First-principles data

We ran r²SCAN on an O atom (bonded to 2 In and 2 Zn; 2.98 Å from the defect) at an O vacancy (charge +2; the missing O was bonded to 2 In and 2 Zn; nearest metals Zn at 2.2 Å, In at 2.5 Å, Zn at 2.6 Å, In at 2.6 Å and Zn at 3.3 Å) in a-In-Zn-O (cation ratio In:Zn = 1:2) (remark: not checked against measurements; a learned potential made the glass; without the cell's charged background, about 0.2 eV higher per unit of positive charge; with the core hole its sign may differ) and found that its O 1s BE shift (initial state only) vs. mean O BE of the defect-free film is 0.48 eV and its initial-state contribution to the O 1s binding energy shift, referenced to the same atom with no defect present is 0.16 eV.
When an O atom (bonded to 3 Ga; to 3 Ga and 1 Zn without the defect; 3.88 Å from the defect) at interstitial H (charge +1; as a hydroxyl; nearest metals Ga at 2.4 Å, In at 2.5 Å, Ga at 2.5 Å, Ga at 2.8 Å and Ga at 3.0 Å) in amorphous oxide with a metal composition of In:Ga:Zn = 2:3:1 is calculated with r²SCAN (remark: not checked against measurements; a learned potential made the glass; includes a lasting rearrangement of the glass; without the cell's charged background, about 0.2 eV higher per unit of positive charge; with the core hole its sign may differ), the O 1s BE shift (initial state only) vs. mean O BE of the defect-free film is 0.17 eV and the initial-state contribution to the O 1s binding energy shift, referenced to the same atom with no defect present is -0.14 eV.
We ran r²SCAN on an O atom (bonded to 2 In and 2 Zn; 2.19 Å from the defect) at an O vacancy (charge +2; the missing O was bonded to 1 In and 4 Zn; nearest metals Zn at 2.0 Å, Zn at 2.1 Å, Zn at 2.3 Å, In at 2.4 Å and Zn at 3.0 Å) in a-In-Zn-O (cation ratio In:Zn = 1:3) (remark: not checked against measurements; a learned potential made the glass; includes a lasting rearrangement of the glass; without the cell's charged background, about 0.2 eV higher per unit of positive charge; with the core hole its sign may differ) and found that its O 1s BE shift (initial state only) vs. mean O BE of the defect-free film is 0.48 eV and its initial-state contribution to the O 1s binding energy shift, referenced to the same atom with no defect present is 0.14 eV.
We ran r²SCAN on an O atom (bonded to 1 In, 1 Ga and 1 Zn; 2.73 Å from the defect) at an O vacancy with one H 2.9 Å away (charge -1; as H on metal; the missing O was bonded to 2 In, 1 Ga and 1 Zn; the metals nearest to the vacant site are Ga at 1.6 Å, In at 1.9 Å, Zn at 2.3 Å, In at 2.3 Å and Zn at 3.0 Å) in amorphous oxide with a metal composition of In:Ga:Zn = 2:1:1 (remark: not checked against measurements; a learned potential made the glass; it may ionize in a larger cell; metals trap two of the electrons, and in HSE06 such forms are almost never as stable as charge +1; without the cell's charged background, about 0.2 eV higher per unit of positive charge; with the core hole its sign may differ) and found that its O 1s BE shift (initial state only) vs. mean O BE of the defect-free film is 0.20 eV and its initial-state contribution to the O 1s binding energy shift, referenced to the same atom with no defect present is -0.16 eV.
When an O atom (bonded to 4 Zn; 2.73 Å from the defect) at an O vacancy holding two H (charge +2; as one H on metal and a hydroxyl; the missing O was bonded to 4 Zn; nearest metals Zn at 1.8 Å, Zn at 1.9 Å, Zn at 2.1 Å, Zn at 2.4 Å and Zn at 3.4 Å) in a-Ga-Zn-O (cation ratio Ga:Zn = 1:2) is calculated with r²SCAN (remark: not checked against measurements; a learned potential made the glass; without the cell's charged background, about 0.2 eV higher per unit of positive charge; with the core hole its sign may differ), the O 1s BE shift (initial state only) vs. mean O BE of the defect-free film is 0.45 eV and the initial-state contribution to the O 1s binding energy shift, referenced to the same atom with no defect present is 0.19 eV.
We ran r²SCAN on an O atom (bonded to 3 Ga; 3.51 Å from the defect) at an O vacancy (charge 0; the missing O was bonded to 3 Ga; nearest metals Ga at 1.4 Å, Ga at 2.2 Å, Ga at 2.8 Å, Zn at 3.3 Å and Ga at 3.3 Å) in a-Ga-Zn-O (cation ratio Ga:Zn = 2:1) (remark: not checked against measurements; a learned potential made the glass; with the core hole its sign may differ) and found that its O 1s BE shift (initial state only) vs. mean O BE of the defect-free film is 0.65 eV and its initial-state contribution to the O 1s binding energy shift, referenced to the same atom with no defect present is 0.00 eV.
When an O atom (bonded to 3 In and 1 Zn; 3.66 Å from the defect) at an O vacancy holding two H (charge +2; as one H on metal and a hydroxyl; the missing O was bonded to 1 Ga and 2 Zn; nearest metals Ga at 1.9 Å, Zn at 2.0 Å, Zn at 2.5 Å, Ga at 3.3 Å and Zn at 3.4 Å) in amorphous oxide with a metal composition of In:Ga:Zn = 1:1:2 is calculated with r²SCAN (remark: not checked against measurements; a learned potential made the glass; without the cell's charged background, about 0.2 eV higher per unit of positive charge; with the core hole its sign may differ), the O 1s BE shift (initial state only) vs. mean O BE of the defect-free film is -0.24 eV and the initial-state contribution to the O 1s binding energy shift, referenced to the same atom with no defect present is 0.18 eV.
When an O atom (bonded to 2 In and 2 Zn; 2.51 Å from the defect) at interstitial H (charge -1; as H on metal; nearest metals Zn at 1.8 Å, In at 1.9 Å, Ga at 2.6 Å, Ga at 3.0 Å and In at 3.0 Å) in amorphous oxide with a metal composition of In:Ga:Zn = 3:2:1 is calculated with r²SCAN (remark: not checked against measurements; a learned potential made the glass; usually not the lowest form at this charge; without the cell's charged background, about 0.2 eV higher per unit of positive charge; with the core hole its sign may differ), the O 1s BE shift (initial state only) vs. mean O BE of the defect-free film is -0.62 eV and the initial-state contribution to the O 1s binding energy shift, referenced to the same atom with no defect present is -0.31 eV.
When an O atom (bonded to 3 Ga; 3.15 Å from the defect) at interstitial H (charge +1; as a hydroxyl; nearest metals Ga at 2.4 Å, Ga at 2.5 Å, Ga at 2.7 Å, Ga at 3.0 Å and Ga at 3.5 Å) in glassy Ga<sub>2</sub>O<sub>3</sub> is calculated with r²SCAN (remark: not checked against measurements; a learned potential made the glass; includes a lasting rearrangement of the glass; without the cell's charged background, about 0.2 eV higher per unit of positive charge; with the core hole its sign may differ), the O 1s BE shift (initial state only) vs. mean O BE of the defect-free film is -0.21 eV and the initial-state contribution to the O 1s binding energy shift, referenced to the same atom with no defect present is -0.05 eV.
We ran r²SCAN on an O atom (bonded to 1 In, 1 Ga and 1 Zn; 3.28 Å from the defect) at an O vacancy holding one H (charge -1; as H on metal; the missing O was bonded to 1 In, 1 Ga and 2 Zn; nearest metals Ga at 1.7 Å, Zn at 1.9 Å, Zn at 1.9 Å, In at 2.6 Å and Ga at 3.2 Å) in amorphous oxide with a metal composition of In:Ga:Zn = 4:2:3 (remark: not checked against measurements; a learned potential made the glass; metals trap two of the electrons, and in HSE06 such forms are almost never as stable as charge +1; without the cell's charged background, about 0.2 eV higher per unit of positive charge; with the core hole its sign may differ) and found that its O 1s BE shift (initial state only) vs. mean O BE of the defect-free film is -0.28 eV and its initial-state contribution to the O 1s binding energy shift, referenced to the same atom with no defect present is 0.22 eV.
We ran r²SCAN on an O atom (bonded to 3 In; 3.34 Å from the defect) at interstitial H (charge +1; as a hydroxyl; nearest metals In at 2.6 Å, In at 2.7 Å, In at 2.8 Å, In at 2.9 Å and In at 3.0 Å) in a-In-Zn-O (cation ratio In:Zn = 5:1) (remark: not checked against measurements; a learned potential made the glass; without the cell's charged background, about 0.2 eV higher per unit of positive charge; with the core hole its sign may differ) and found that its O 1s BE shift (initial state only) vs. mean O BE of the defect-free film is -0.26 eV and its initial-state contribution to the O 1s binding energy shift, referenced to the same atom with no defect present is 0.07 eV.
When an O atom (bonded to 2 Ga and 1 Zn; 3.84 Å from the defect) at interstitial H (charge -1; as H on metal; nearest metals Zn at 1.6 Å, Zn at 1.7 Å, Zn at 2.9 Å, Zn at 3.1 Å and Zn at 3.2 Å) in amorphous oxide with a metal composition of In:Ga:Zn = 1:3:6 is calculated with r²SCAN (remark: not checked against measurements; a learned potential made the glass; usually not the lowest form at this charge; includes a lasting rearrangement of the glass; without the cell's charged background, about 0.2 eV higher per unit of positive charge; with the core hole its sign may differ), the O 1s BE shift (initial state only) vs. mean O BE of the defect-free film is 0.28 eV and the initial-state contribution to the O 1s binding energy shift, referenced to the same atom with no defect present is 0.05 eV.
We ran r²SCAN on an O atom (bonded to 1 In, 1 Ga and 2 Zn; to 1 Ga and 3 Zn without the defect; 2.50 Å from the defect) at an O vacancy holding one H (charge -1; as H on metal; the missing O was bonded to 2 In and 2 Zn; nearest metals Zn at 1.8 Å, Zn at 2.0 Å, In at 2.1 Å, In at 2.6 Å and Zn at 3.8 Å) in glassy InGaZnO<sub>4</sub> (remark: not checked against measurements; a learned potential made the glass; it may ionize in a larger cell; metals trap two of the electrons, and in HSE06 such forms are almost never as stable as charge +1; without the cell's charged background, about 0.2 eV higher per unit of positive charge; with the core hole its sign may differ) and found that its O 1s BE shift (initial state only) vs. mean O BE of the defect-free film is -0.14 eV and its initial-state contribution to the O 1s binding energy shift, referenced to the same atom with no defect present is 0.03 eV.
We ran r²SCAN on an O atom (bonded to 2 In and 2 Zn; 3.19 Å from the defect) at an O vacancy with one H 3.3 Å away (charge -1; as H on metal; the missing O was bonded to 3 In and 1 Zn; the metals nearest to the vacant site are In at 1.7 Å, In at 2.1 Å, In at 2.5 Å, In at 2.7 Å and Zn at 3.7 Å) in amorphous In-Ga-Zn oxide (In:Ga:Zn = 3:1:2) (remark: not checked against measurements; a learned potential made the glass; it may ionize in a larger cell; metals trap two of the electrons, and in HSE06 such forms are almost never as stable as charge +1; without the cell's charged background, about 0.2 eV higher per unit of positive charge; with the core hole its sign may differ) and found that its O 1s BE shift (initial state only) vs. mean O BE of the defect-free film is -0.06 eV and its initial-state contribution to the O 1s binding energy shift, referenced to the same atom with no defect present is 0.12 eV.
When an O atom (bonded to 1 In and 3 Zn; 3.52 Å from the defect) at an O vacancy holding one H (charge -1; as H on metal; the missing O was bonded to 1 In and 3 Zn; nearest metals Zn at 1.9 Å, Zn at 2.0 Å, Zn at 2.1 Å, In at 2.6 Å and Zn at 3.1 Å) in a-In-Zn-O (cation ratio In:Zn = 1:5) is calculated with r²SCAN (remark: not checked against measurements; a learned potential made the glass; metals trap two of the electrons, and in HSE06 such forms are almost never as stable as charge +1; without the cell's charged background, about 0.2 eV higher per unit of positive charge; with the core hole its sign may differ), the O 1s BE shift (initial state only) vs. mean O BE of the defect-free film is 0.47 eV and the initial-state contribution to the O 1s binding energy shift, referenced to the same atom with no defect present is 0.04 eV.
When an O atom (neighbours Zn at 1.90 Å (which has 4 O), Zn at 1.94 Å (4 O), Zn at 1.95 Å (4 O), Zn at 1.99 Å (4 O)) in amorphous Ga-Zn oxide (Ga:Zn = 1:5) (defect-free, quenched sample 7) is calculated with r²SCAN (remark: not checked against measurements; a learned potential made the glass), the O 1s BE shift (initial state only) vs. mean O BE of the defect-free film is -0.50 eV.